InGe3O3N3 (P-31m) was studied in the study of doping limits (r²SCAN+rVV10, against HSE06's band edges), where its VBM-referenced Fermi energy at the hole-doping limit equals 2.67 eV and its n-type dopability limit below the conduction-band minimum (CBM) equals -0.65 eV.

Within the study of doping limits (r²SCAN, against HSE06's band edges), Er2O2Se (P-3m1) is found to have a VBM-referenced Fermi energy at the hole-doping limit of -0.56 eV and an n-type dopability limit below the conduction-band minimum (CBM) of -0.57 eV.

Within the study of doping limits (r²SCAN, against HSE06's band edges), Be2TiO4 (R-3) is found to have a VBM-referenced Fermi energy at the hole-doping limit of 1.35 eV and an n-type dopability limit below the conduction-band minimum (CBM) of 0.42 eV.

Na3As (P6_3cm) was studied in the study of doping limits (r²SCAN, against HSE06's band edges), where its VBM-referenced Fermi energy at the hole-doping limit equals -0.03 eV and its n-type dopability limit below the conduction-band minimum (CBM) equals -1.00 eV.

NaMgAl2SbTe3 (Cm) was studied in the study of doping limits (r²SCAN+rVV10, against HSE06's band edges), where its VBM-referenced Fermi energy at the hole-doping limit equals 0.77 eV, its n-type dopability limit below the conduction-band minimum (CBM) equals 0.59 eV and its min(n-type doping limit below CBM, p-type doping limit above VBM) equals 0.59 eV.

Within the study of doping limits (r²SCAN, against HSE06's band edges), BaSr2Be2O3TeSe (R3) is found to have a VBM-referenced Fermi energy at the hole-doping limit of 0.02 eV and an n-type dopability limit below the conduction-band minimum (CBM) of -0.66 eV.

Within the study of doping limits (r²SCAN+rVV10, against HSE06's band edges), Ca3TeSe2 (Pmmn) is found to have a VBM-referenced Fermi energy at the hole-doping limit of -0.66 eV, an n-type dopability limit below the conduction-band minimum (CBM) of -1.18 eV and a higher of the two doping limits, each measured into the gap from its band edge of -0.66 eV.

Within the study of doping limits (r²SCAN, against HSE06's band edges), ordered BaHf0.5Ti0.5O3 (Fm-3m) is found to have a VBM-referenced Fermi energy at the hole-doping limit of 0.86 eV and an n-type dopability limit below the conduction-band minimum (CBM) of -0.56 eV.

Within the study of doping limits (r²SCAN, against HSE06's band edges), LiSb3O8 (P2_1/c) is found to have a VBM-referenced Fermi energy at the hole-doping limit of 1.59 eV and an n-type dopability limit below the conduction-band minimum (CBM) of -1.24 eV.

Rb2SrTa2O7 (I4/mmm) was studied in the study of doping limits (r²SCAN, against HSE06's band edges), where its VBM-referenced Fermi energy at the hole-doping limit equals 1.24 eV.

Within the study of doping limits (r²SCAN, against HSE06's band edges), ordered RbTa0.5Nb0.5O3 (P4mm) is found to have a VBM-referenced Fermi energy at the hole-doping limit of 1.23 eV.

Within the study of doping limits (r²SCAN, against HSE06's band edges), Zn2W3O8 (P6_3mc) is found to have a VBM-referenced Fermi energy at the hole-doping limit of 0.34 eV and an n-type dopability limit below the conduction-band minimum (CBM) of 0.32 eV.